| Compound | Symmetry | Functional | Softest optical mode frequency at q = 0 (negative if unstable) [cm⁻¹] |
|---|---|---|---|
| ZrSi2 | Cmcm | HSE06 | 157.8 |